DFT results

magnesium tin bromide MgSnBr<sub>6</sub> (space group R-3), biaxially strained by +3% in the (0001) plane / r²SCAN+D3(BJ) / low-frequency dielectric constant 11.3
KAgC2 (space group P4/mmm) / DFT-PBEsol (remark: doubtful: it relaxed to a cell whose proportions differ from the given one's by over 8%) / low-frequency dielectric constant 5.9
Ge<sub>2</sub>HfO<sub>8</sub>Zr (space group I-4m2) / DFT (r2SCAN) / low-frequency dielectric constant 14.1
rubidium sodium magnesium arsenide RbNaMg<sub>2</sub>As<sub>2</sub> (space group P4mm), lattice fixed to that of KNaMg<sub>2</sub>As<sub>2</sub> / DFT (r2SCAN) / low-frequency dielectric constant 13.3
ordered In<sub>0.2</sub>Ga<sub>0.8</sub>P (space group I-4m2) / DFT (r2SCAN) / low-frequency dielectric constant 11.8
O<sub>6</sub>SeTe (space group R-3) / r²SCAN+D3(BJ)-ATM / low-frequency dielectric constant 16.7
strontium zirconium oxide Sr<sub>6</sub>ZrO<sub>8</sub> (space group Fm-3m), uniaxially strained by +3% along [111] / DFT (r2SCAN) / low-frequency dielectric constant 14.6
zinc cadmium telluride ZnCd<sub>5</sub>Te<sub>6</sub> (space group P31m) / DFT (r2SCAN) (remark: doubtful) / low-frequency dielectric constant 10.4
rubidium potassium zinc oxide RbKZnO<sub>2</sub> (space group I4mm) / DFT-PBEsol / low-frequency dielectric constant 7.2
MgPbSSe (space group P1) / DFT-PBEsol (remark: doubtful: it relaxed to a cell whose proportions differ from the given one's by over 8%) / low-frequency dielectric constant 37.3
MgO2 (space group Pa-3) / DFT-PBEsol / low-frequency dielectric constant 6.5
tantalum ruthenium phosphide TaRuP (space group F-43m) / DFT-PBEsol / low-frequency dielectric constant 29.6